Computed values

compound, symmetry, theory, formation energy from the elements [eV atom⁻¹]
Mg4ZnS2SeTe2, Cm, PET-OMat-S (machine-learned potential), -1.02
AgCa2GaSe4, I-42m, PET-OMat-S+D3(BJ) (machine-learned potential), -1.04